DFT results

Within DFT (PBEsol), the (100) surface plane of TaHf2Ca3N6 (space group No. 12) (13.9 Å thick) is found to have a surface energy of 1.1 J m⁻².
Within r²SCAN+SOC, the (100) surface plane of PdRuLaSi2 (space group No. 119) (8.2 Å thick) (remark: doubtful: it includes the strain energy of another functional's geometry) is found to have a surface energy of 1.6 J m⁻².
Within HSE06 hybrid DFT, the (110) surface plane of Cu4Mo (space group No. 139) (7.2 Å thick) (remark: doubtful: it includes the strain energy of another functional's geometry) is found to have a surface energy of 1.8 J m⁻².
Within PET-OMAD-S (machine-learned potential), the (001) surface plane of Ag2S (space group No. 19) (3.5 Å thick) is found to have a surface energy of 0.4 J m⁻².
Within DFT (PBEsol), the (110) surface plane of Z phase (CrNbN) (4.2 Å thick) is found to have a surface energy of 2.2 J m⁻².
Within r2SCAN meta-GGA, the (11-20) surface plane of Al4CuNi2 (space group No. 166) (10.1 Å thick) is found to have a surface energy of 1.6 J m⁻².
The (100) surface of Sr2CdSb2 (space group Cmc21) (7.1 Å film) was studied in HISS (remark: doubtful: it includes the strain energy of another functional's geometry), where its surface energy equals 0.8 J m⁻².
Within HSE06 hybrid DFT, the (11-20) surface plane of Ni2PtCo3 (space group No. 156) (7.7 Å thick) (remark: doubtful: it includes the strain energy of another functional's geometry) is found to have a surface energy of 1.6 J m⁻².
The (001) surface plane of alpha-Cu2BaSe2 (21.3 Å thick) was studied in HSE12s (remark: doubtful: it includes the strain energy of another functional's geometry), where its surface energy equals 0.7 J m⁻².
The (110) surface plane of PdCoV2 (space group No. 123) (5.5 Å thick) was studied in WC (remark: doubtful: it includes the strain energy of another functional's geometry), where its surface energy equals 2.7 J m⁻².
The (010) surface plane of Al3TaTi2 (space group No. 65) (11.9 Å thick) was studied in HSE06 hybrid DFT (remark: doubtful: it includes the strain energy of another functional's geometry), where its surface energy equals 1.8 J m⁻².
Within DFT (PBEsol), the (10-10) surface plane of Zr2N (space group No. 164) (11.3 Å thick) is found to have a surface energy of 2.4 J m⁻².
Within DFT (PBEsol), the (100) surface plane of Al3TiN4 (space group No. 139) (6.2 Å thick) is found to have a surface energy of 1.5 J m⁻².
Within PET-MAD-S 1.6 (machine-learned potential), the (100) surface of WTiSiGe3 (space group C2) (4.2 Å film) is found to have a surface energy of 1.2 J m⁻².
Within DFT-LDA, the (110) surface plane of WTa5 (space group No. 123) (4.6 Å thick) (remark: doubtful: it includes the strain energy of another functional's geometry) is found to have a surface energy of 3.1 J m⁻².
The (100) surface plane of Ag5SF4 (space group No. 87) (7.8 Å thick) was studied in OFR2 (remark: doubtful: it includes the strain energy of another functional's geometry), where its surface energy equals 0.5 J m⁻².